Calculations on CoPbHBP2O9 [P-1] with HSE06 hybrid DFT yield a sizes of the largest moments within atomic spheres (Co) of 2.64 μB.
Calculations on AuCaBr4 [P2_1/c] with HSE06 hybrid DFT yield a sizes of the largest moments within atomic spheres (Au) of 0.40 μB and a sizes of the largest moments within atomic spheres (Br) of 0.13 μB.
Calculations on CrMn2Rb6Cl12 [I4/mmm] with HSE06 hybrid DFT yield a sizes of the largest moments within atomic spheres (Mn) of 4.49 μB and a sizes of the largest moments within atomic spheres (Cr) of 3.49 μB.
With HSE06 hybrid DFT, we obtain for YbSb2S4 [Pnma] a sizes of the largest moments within atomic spheres (Yb) of 0.81 μB.
Calculations on CuAg4F6 [P4/mnc] with HSE06 hybrid DFT yield a sizes of the largest moments within atomic spheres (Cu) of 0.80 μB.
Calculations on RuI2Cl2 [Cmmm] with HSE06 hybrid DFT yield a sizes of the largest moments within atomic spheres (Ru) of 0.54 μB.
With HSE06 hybrid DFT, we obtain for CsSrFe2Br8 [P-1] a sizes of the largest moments within atomic spheres (Fe) of 3.92 μB and a sizes of the largest moments within atomic spheres (Br) of 0.16 μB.
With HSE06 hybrid DFT, we obtain for Na4FePtO6 [C2] a sizes of the largest moments within atomic spheres (Fe) of 4.03 μB and a sizes of the largest moments within atomic spheres (Pt) of 0.37 μB.
With HSE06 hybrid DFT, we obtain for Sn2Ni2BaO7 [I4/mmm] a sizes of the largest moments within atomic spheres (Ni) of 1.70 μB.
Calculations on UInCl5 [C2/c] with HSE06 hybrid DFT yield a sizes of the largest moments within atomic spheres (U) of 1.86 μB.
With HSE06 hybrid DFT, we obtain for TiCs2F7 [C2/c] a sizes of the largest moments within atomic spheres (F) of 0.50 μB.
Calculations on VMnBiO5 [P-1] with HSE06 hybrid DFT yield a sizes of the largest moments within atomic spheres (Mn) of 4.05 μB.
Calculations on UFrCl6 [R-3m] with HSE06 hybrid DFT yield a sizes of the largest moments within atomic spheres (U) of 1.06 μB.
Calculations on olivine FeLiAsO4 with HSE06 hybrid DFT yield a sizes of the largest moments within atomic spheres (Fe) of 3.46 μB.
Calculations on Sn2GaCeCl8 [P-1] with HSE06 hybrid DFT yield a sizes of the largest moments within atomic spheres (Ce) of 0.98 μB.
Calculations on VCuK2Cl6 [C2] with HSE06 hybrid DFT yield a sizes of the largest moments within atomic spheres (V) of 1.75 μB.
Calculations on Cr3Li3GeO8 [R-3m] with HSE06 hybrid DFT yield a sizes of the largest moments within atomic spheres (Cr) of 2.46 μB.
Calculations on Pb2CuP2O8 [C2/m] with HSE06 hybrid DFT yield a sizes of the largest moments within atomic spheres (Cu) of 0.76 μB.
With HSE06 hybrid DFT, we obtain for In2MnCdCl6 [R-3] a sizes of the largest moments within atomic spheres (Mn) of 4.47 μB.
Calculations on RuY6Se5 [C2/m] with HSE06 hybrid DFT yield a sizes of the largest moments within atomic spheres (Ru) of 0.19 μB.
With HSE06 hybrid DFT, we obtain for Ba2GaTiSe5 [Cmc21] a sizes of the largest moments within atomic spheres (Ti) of 0.85 μB.
With HSE06 hybrid DFT, we obtain for Ni2HgK3F9 [P-3m1] a sizes of the largest moments within atomic spheres (Ni) of 1.74 μB.
Calculations on brannerite-type Ti2UO6 with HSE06 hybrid DFT yield a sizes of the largest moments within atomic spheres (U) of 1.69 μB.
Calculations on PdCuF4 [P2_1/c] with HSE06 hybrid DFT yield a sizes of the largest moments within atomic spheres (Cu) of 0.81 μB.